Calculated properties

With HISS, we obtain for a (11-20)-oriented surface of Sc2Te3 (scandium(III) telluride) (space group R-3, no. 148) (10.6-Å-thick slab) an ionization potential of 6.27 eV. With HSE06+D3(BJ), we obtain for a sheet of PdTeI2 (space group P21/m) (2 layers) an ionization potential of 5.89 eV. Calculations on a 2D sheet of Cl2 H1 La1 (space group R3m, no. 160) (3-layer slab) with r2SCAN+D3(BJ)-ATM+SOC (remark: doubtful) yield an ionization potential of 7.90 eV. With r²SCAN, we obtain for a (110)-oriented surface of Bi2 Br2 Mg1 Mn1 S4 (space group C2/m, no. 12) (11.1-Å-thick slab) (remark: not the ground state) an ionization potential of 5.49 eV.